Calculated properties

When C8H18N4O6 (space group No. 14) (at 0.5 GPa) is calculated with N12, the calculated band gap is 3.69 eV. When Hg3Ir4Si (space group No. 139) is calculated with DFT-HSE06, the calculated band gap is 0.00 eV.